First-principles data

Compound & Case & Theory & Lower end of the Si–Si bond-length range [Å] & Longest Si–Si bond [Å] & Si–Al(ads) bond length [Å] \\
\hline
clean (100) surface of silicon with p(2×2) ordering of buckled dimers & surface Si atom (bonded to 3 Si, and to Al of the adsorbate; 0.4 Å below the adsorbate-free surface's top heavy atom) beside intact adsorbed AlCl3, 0.85 nm⁻² coverage & r2SCAN+rVV10 & 2.34 & 2.39 & 2.40 \\